Computed values

compound	space group	system	theory	remark	result	experiment
cuprite-type Ag2O	-	-	DFT-LDA	-	C11 103.9 GPa; C12 102.7 GPa; C44 -4.06 GPa	-
(1 1 0) body-centered cubic Nb surface	-	film thickness 14.0 Å	PW91	-	calculated band gap 0.0 eV	bulk Nb (Im-3m): band gap 0 eV (a metal, no gap)
O1-CoO2	P-3m1	sheet, 1 layer	optB88-vdW	-	electron work function 8.1 eV	-
ordered MoS1.75Se0.25	P3m1	-	SevenNet-0+D3(BJ) (machine-learned potential)	-	formation energy -1.0 eV per atom	-
ordered Zn0.5Cd0.5O	P4/mmm	-	DFT (PBE)	-	density ρ 7.232 g/cm³; mean NN distance 2.287 Å; average distance between Cd and its 6 nearest neighbours 2.292 Å; average distance between Zn and its 6 nearest neighbours 2.292 Å	-
AlBN2	Cm	-	DFT (PBEsol)	-	mean atomic volume 9 Å^3/atom	-
GaS	-	2D sheet	PBE+D3	-	calculated largest energy gap near the Fermi level 2.297 eV; calculated electronic gap between occupied and empty levels 2.297 eV	-
BeCd4Se2Te3	Cm	-	r2SCAN meta-GGA	-	harmonic mean of the directional hole effective masses 0.282 m0	-
Si2SnGe	P31m	-	DFT-LDA	-	mean atomic volume 23 Å^3/atom	-
beta-CuI	P63mc	Cd atom occupying a Cu lattice site, 1/18 substitution	MACE-MPA-0 (machine-learned potential)	-	substitution energy -0.2 eV	-
Pu2C3-type La2C3	-	neutral C vacancy, 40-atom supercell, La-rich conditions	PET-OMat-S (machine-learned potential)	-	E_form 0.7 eV	-
(11-20) wurtzite MgTe surface	-	film thickness 6.9 Å	DFT-LDA	-	valence band maximum below the vacuum level 6.0 eV	-
NaLiNb2O6	R3	-	r2SCAN+rVV10	doubtful: it includes the strain energy of another functional's geometry	formation energy -2.8 eV per atom	-
PtPdSi	I-4m2	neutral Pd on the Pt site, 24-atom supercell, referenced to the pure elements	WC	doubtful: it includes the strain energy of another functional's geometry	E_form 0.2 eV	-
calcite-type InBO3	-	neutral B vacancy, cell size N_atoms = 40	mBJ	-	total spin moment ms of the cell 3 Bohr magnetons; maximum atom-resolved spin moment 0.914 Bohr magnetons	-
SrLaGaO4	I4mm	Zn atom occupying a Ga lattice site, 1/5 substitution	DFT (PBEsol)	-	lattice constant a 3.833 Å; lattice parameter c 12.57 Å; mean dopant-site bond length (CN = 6) 2.029 Å; per-atom volume change ΔV/V0 0.285 %	-